Computed values

| Compound | Space group | System | Method | Average distance between the defect O atom and 3 neighboring Mo atoms [Å] | Average distance between the defect P atom and 3 neighboring Mo atoms [Å] |
|---|---|---|---|---|---|
| molybdenite (molybdenum disulfide) | P63/mmc | O-on-S substitution paired with a P-on-S substitution, 2H polytype, lattice parameters from experiment, C3v defect in the -1 charge state | GGA-PBEsol | 2.058 | 2.445 |